Simulation summary

MgNi4O8 (R-3m, no. 166); Boltzmann equation in r2SCAN+U (remark: without scattering by spins); κL,max/κL,min at 300 K from the r²SCAN+U phonon BTE 4.59; κ_lat along the lowest-conductivity axis (T = 300 K, BTE, r²SCAN+U) 9.68 W m-1 K-1; κl,avg at T = 300 K from r²SCAN+U 32.9 W m-1 K-1
orthorhombic Ca2Si; r2SCAN; calculated Kane parameter Ep for the transition across the lowest direct bandgap 0.00 eV
In3GaSb4 (P-43m), temperature: 300; Boltzmann equation in the hybrid HSE06 (remark: k-mesh untested); mean phonon thermal conductivity at 300 K from Boltzmann transport with the HSE06 hybrid functional 13.55 W m-1 K-1; lattice thermal conductivity along the least conductive direction at 300 K (BTE, HSE06) 13.55 W m-1 K-1; HSE06 Boltzmann-transport lattice thermal conductivity anisotropy (highest/lowest direction) at 300 K 1.00
Ta2Nb2AuC3 (P6_3/mmc, no. 194); r2SCAN, for the best-conducting or the mean polarisation (remark: above a zero of ε1 at 0.83 eV that is too damped to count); Epl of the lowest plasmon mode (best-conducting or average polarization) 19.13 eV